Crystal, Space group, Case, Theory, Remark, 200 K lattice thermal conductivity [W/(m K)], 400 K lattice thermal conductivity [W/(m K)], 600 K lattice thermal conductivity [W/(m K)]
4H-CSi, P63mc, "Ga(Si), 4H, hexagonal silicon site, -1 charge state, defect density 1e20 cm⁻³, electron-phonon scattering neglected, isotropic average", r2SCAN + T-matrix and Boltzmann transport, this method missed its lab check on dopants that give free carriers; the defect's scattering is probably a little low, 378, 153, 102